Formula	System	Method	Remark	Harmonic wavenumber [cm^-1]	Harmonic frequency with H replaced by D [cm^-1]
α-cristobalite SiO$_2$(101) surface with 4.9 single silanol groups per nm²	band of the C-C stretch of CH bonded to two C and Ru (the lower in wavenumber of 2 such; one mode per cell) at the reacting site after the step O-H* + RuCp2 → O-Ru(C5H5)* + CpH, 1.6 nm² cell	r2SCAN+rVV10	such values missed their lab check in r2SCAN+rVV10; the product may have lower forms	1119	1061